DFT results

With harmonic transition-state theory on RPBE//rev-vdW-DF2, we obtain for Al(C₂H₅)_ads → Al_ads + C₂H₅_ads on Al/Ru-terminated RuAl(110) a log10 of the forward rate constant in s⁻¹ at 200 °C of -0.7, a log10 of the forward rate constant in s⁻¹ at 300 °C of 1.5, a log10 of the forward rate constant in s⁻¹ at 400 °C of 3.1 and a log10 of the reverse rate constant in s⁻¹ at 300 °C, per site at unit coverages of 8.7.